With PBEsol, we obtain for Ag4Au4Ge (I4/mmm) a theoretical band gap of 0.0 eV. Calculations on TaAl2 (Cmmm) with optB86b-vdW yield a theoretical band gap of 0.0 eV. With rVV10, we obtain for Ga3BiSeTe5 (Cm) a lowest optical phonon at the zone centre (negative if imaginary) of 16.84 cm⁻¹. Calculations on In2S3 (R-3c) (+1% biaxial strain in the (10-10) plane) with WC yield a lowest optical phonon at the zone centre (negative if imaginary) of 57.18 cm⁻¹. Calculations on MnAl5 (Amm2) with AM05 yield a volume of 14 Å³ per atom. Calculations on Zr3GeO8 (P-43m) with LDA yield a formation energy of -3.4 eV per atom. Calculations on CaHgF4 (P4/mmm) with LDA (remark: doubtful) yield a hole mass (harmonic mean over directions) of 5.397 m_e. Calculations on GaN (Cmc2_1) with PET-OMAD-S (machine-learned potential) yield a shear modulus (Hill average) of 102.4 GPa, a Young's modulus (Hill average) of 258.8 GPa, an elastic constant C11 of 333.5 GPa, an elastic constant C12 of 130.2 GPa, an elastic constant C13 of 86.38 GPa and an elastic constant C33 of 366.8 GPa. In the lab, GaN (P63mc) shows a shear modulus of 118 GPa and a Young's modulus of 295 GPa (nanoindentation). Calculations on In2Al2PAs3 (P-4m2) (+2% biaxial strain in the (110) plane) with HSE06 yield a theoretical band gap of 1.4 eV. Calculations on Ta2VN3 (Ima2) with PET-OMat-S (machine-learned potential) yield a lowest optical phonon at the zone centre (negative if imaginary) of 137.2 cm⁻¹. Calculations on CsLiZnSe2 (I-4m2) with r2SCAN (remark: without LO-TO splitting) yield a highest zone-center phonon of 369 cm⁻¹. With r²SCAN+SOC, we obtain for FrBa2F5 (I4/mmm) a theoretical smallest direct gap of 6.488 eV.